Computed values

At the HSE06 level, a neutral vacancy on the oxygen sublattice (V_O) (site 2 of 3) in BaSrSiO4 [P2_1/m] (56-atom simulation cell) shows a mean radial shift ⟨Δr⟩ of the defect's first neighbours (negative if inward) of -0.096 Å and a largest atomic shift in the host crystal of 0.096 Å.

According to r2SCAN, a neutral vacancy on the tellurium sublattice (V_Te) (next to 4 Zn) in Be2Zn2STe3 [P-4m2] (32-atom simulation cell) has a mean radial shift ⟨Δr⟩ of the defect's first neighbours (negative if inward) of -0.390 Å.

According to r2SCAN, a neutral boron-on-gallium antisite (B_Ga) in GaBNP [P3m1] (36-atom simulation cell) has a mean radial shift ⟨Δr⟩ of the defect's first neighbours (negative if inward) of -0.263 Å and a largest atomic shift in the host crystal of 0.265 Å.

At the r2SCAN level, a neutral vacancy on the vanadium sublattice (v_V) in AgTlVF6 [F-43m] (36-atom simulation cell) shows a mean radial shift ⟨Δr⟩ of the defect's first neighbours (negative if inward) of 0.318 Å and a largest atomic shift in the host crystal of 0.783 Å.

According to PBEsol, a neutral vacancy on the germanium sublattice (V_Ge) (site 2 of 3) in SnGe3S2Se2 [R3m] (32-atom simulation cell) has a mean radial shift ⟨Δr⟩ of the defect's first neighbours (negative if inward) of 0.013 Å and a largest atomic shift in the host crystal of 0.310 Å.

At the r2SCAN level, a neutral V-on-W antisite (8-fold site) in Ti2V2W3 [R-3m] (28-atom cell) shows a mean radial shift ⟨Δr⟩ of the defect's first neighbours (negative if inward) of -0.016 Å and a largest atomic shift in the host crystal of 0.028 Å.

At the r2SCAN level, a neutral iridium-on-platinum antisite (Ir_Pt) in Ir7Pt [Fm-3m] (32-atom simulation cell) shows a mean radial shift ⟨Δr⟩ of the defect's first neighbours (negative if inward) of -0.023 Å and a largest atomic shift in the host crystal of 0.023 Å.

At the r2SCAN level, a neutral platinum-on-arsenic antisite (Pt_As) in CaPtAs [P-6m2] (24-atom simulation cell) shows a mean radial shift ⟨Δr⟩ of the defect's first neighbours (negative if inward) of 0.141 Å and a largest atomic shift in the host crystal of 0.141 Å.

According to r2SCAN, a neutral titanium-on-nickel antisite (Ti_Ni) (site 4 of 4) in TiNi9Sb2 [P4/mmm] (48-atom simulation cell) has a mean radial shift ⟨Δr⟩ of the defect's first neighbours (negative if inward) of 0.052 Å and a largest atomic shift in the host crystal of 0.161 Å.

At the r2SCAN level, a neutral vacancy on the platinum sublattice (V_Pt) (site 1 of 5) in FePt12In3 [P4/mmm] (32-atom simulation cell) shows a mean radial shift ⟨Δr⟩ of the defect's first neighbours (negative if inward) of -0.062 Å and a largest atomic shift in the host crystal of 0.097 Å.

According to r²SCAN+D3(BJ), a neutral vacancy on the sulfur sublattice (V_S) (site 2 of 5) in Hf4ZrS10 [P-3m1] (60-atom simulation cell) has a mean radial shift ⟨Δr⟩ of the defect's first neighbours (negative if inward) of 0.067 Å and a largest atomic shift in the host crystal of 0.068 Å.

At the r2SCAN level, a neutral vacancy on the platinum sublattice (V_Pt) (site 2 of 4) in Pt9AuCu2 [P4/mmm] (48-atom simulation cell) shows a mean radial shift ⟨Δr⟩ of the defect's first neighbours (negative if inward) of -0.049 Å and a largest atomic shift in the host crystal of 0.072 Å.

According to PBEsol, a neutral vacancy on the copper sublattice (V_Cu) in UCu2As2 [P-3m1] (30-atom simulation cell) has a mean radial shift ⟨Δr⟩ of the defect's first neighbours (negative if inward) of -0.057 Å and a largest atomic shift in the host crystal of 0.065 Å.

According to r2SCAN, a neutral Sc vacancy in LaScTl2Se4 [P2/m] (32-atom cell) (remark: doubtful: the cell, or its vacuum, may be too small for this result) has a mean radial shift ⟨Δr⟩ of the defect's first neighbours (negative if inward) of 0.499 Å and a largest atomic shift in the host crystal of 0.872 Å.

According to r2SCAN, a neutral Ca vacancy (site 1 of 2) in Ca2HfZrSb4 [P2/m] (32-atom cell) has a mean radial shift ⟨Δr⟩ of the defect's first neighbours (negative if inward) of -0.056 Å and a largest atomic shift in the host crystal of 0.085 Å.

At the r2SCAN level, a neutral Mg-on-Pb antisite (next to 2 S and 4 Se) in MgPbSSe [P2/m] (32-atom cell) shows a mean radial shift ⟨Δr⟩ of the defect's first neighbours (negative if inward) of -0.214 Å and a largest atomic shift in the host crystal of 0.469 Å.

According to r2SCAN, a neutral rhodium-on-zirconium antisite (Rh_Zr) in ZrRhAs [P31m] (27-atom simulation cell) has a mean radial shift ⟨Δr⟩ of the defect's first neighbours (negative if inward) of -0.019 Å and a largest atomic shift in the host crystal of 0.188 Å.

According to r2SCAN, a neutral Au-on-Pt antisite (site 2 of 2) in Pt4AuZn10 [C2/m] (45-atom cell) has a mean radial shift ⟨Δr⟩ of the defect's first neighbours (negative if inward) of 0.072 Å and a largest atomic shift in the host crystal of 0.091 Å.

At the r2SCAN level, a neutral magnesium-on-calcium antisite (Mg_Ca) in Ca2MgGa3Al4 [P-4m2] (30-atom simulation cell) shows a mean radial shift ⟨Δr⟩ of the defect's first neighbours (negative if inward) of -0.014 Å and a largest atomic shift in the host crystal of 0.085 Å.

According to PBEsol, a neutral vacancy on the manganese sublattice (V_Mn) (site 1 of 3) in Mn3Fe6CoPt2 [Pmm2] (48-atom simulation cell) (remark: doubtful) has a mean radial shift ⟨Δr⟩ of the defect's first neighbours (negative if inward) of -0.036 Å and a largest atomic shift in the host crystal of 0.085 Å.

At the r2SCAN level, a neutral Pt vacancy (5-fold site) in Ca2TaPt3Ge4 [P-4m2] (30-atom cell) shows a mean radial shift ⟨Δr⟩ of the defect's first neighbours (negative if inward) of -0.159 Å and a largest atomic shift in the host crystal of 0.231 Å.

At the r2SCAN level, a neutral vacancy on the oxygen sublattice (V_O) (5-fold site) in LiBa4Ta3O12 [Im-3m] (40-atom simulation cell) shows a mean radial shift ⟨Δr⟩ of the defect's first neighbours (negative if inward) of 0.085 Å and a largest atomic shift in the host crystal of 0.156 Å.

At the r2SCAN level, a neutral vacancy on the gallium sublattice (V_Ga) (10-fold site) in BaCo2Ga9 [P6/mmm] (24-atom simulation cell) shows a mean radial shift ⟨Δr⟩ of the defect's first neighbours (negative if inward) of -0.042 Å and a largest atomic shift in the host crystal of 0.162 Å.

According to r2SCAN, a neutral Mg-on-Ti antisite in MgTi2Pt2 [P4/mbm] (30-atom cell) has a mean radial shift ⟨Δr⟩ of the defect's first neighbours (negative if inward) of 0.026 Å and a largest atomic shift in the host crystal of 0.113 Å.

At the r2SCAN level, a neutral vacancy on the tin sublattice (v_Sn) in VSnS4 [Imma] (36-atom simulation cell) shows a mean radial shift ⟨Δr⟩ of the defect's first neighbours (negative if inward) of 0.007 Å and a largest atomic shift in the host crystal of 0.245 Å.

At the r2SCAN level, a neutral indium-on-arsenic antisite (In_As) in In2Ga2AsSb3 [Amm2] (32-atom simulation cell) shows a mean radial shift ⟨Δr⟩ of the defect's first neighbours (negative if inward) of 0.113 Å and a largest atomic shift in the host crystal of 0.148 Å.

At the r2SCAN level, a neutral vacancy on the oxygen sublattice (V_O) (next to 1 Nb) in La2NbO5 [I4/m] (32-atom simulation cell) shows a mean radial shift ⟨Δr⟩ of the defect's first neighbours (negative if inward) of 0.202 Å and a largest atomic shift in the host crystal of 0.434 Å.

At the r2SCAN level, a neutral vacancy on the nitrogen sublattice (V_N) (6-fold site) in Zr5TaC2N4 [P-6m2] (48-atom simulation cell) shows a mean radial shift ⟨Δr⟩ of the defect's first neighbours (negative if inward) of 0.052 Å and a largest atomic shift in the host crystal of 0.086 Å.

According to r2SCAN, a neutral vacancy on the sulfur sublattice (V_S) (next to 1 Mg and 3 Zn) in MgZn3S2Se2 [R3m] (32-atom simulation cell) has a mean radial shift ⟨Δr⟩ of the defect's first neighbours (negative if inward) of -0.186 Å and a largest atomic shift in the host crystal of 0.970 Å.

At the r2SCAN level, a neutral vacancy on the barium sublattice (V_Ba) in BaSrAl4 [F-43m] (24-atom simulation cell) shows a mean radial shift ⟨Δr⟩ of the defect's first neighbours (negative if inward) of -0.060 Å and a largest atomic shift in the host crystal of 0.173 Å.

At the r2SCAN level, a neutral vacancy on the palladium sublattice (V_Pd) in FeCoPd2 [I4/mmm] (32-atom simulation cell) shows a mean radial shift ⟨Δr⟩ of the defect's first neighbours (negative if inward) of -0.055 Å and a largest atomic shift in the host crystal of 0.079 Å.

According to r2SCAN, a neutral tantalum-on-niobium antisite (Ta_Nb) (site 6 of 6) in TaNb6C3N4 [Cm] (42-atom simulation cell) has a mean radial shift ⟨Δr⟩ of the defect's first neighbours (negative if inward) of -0.013 Å and a largest atomic shift in the host crystal of 0.017 Å.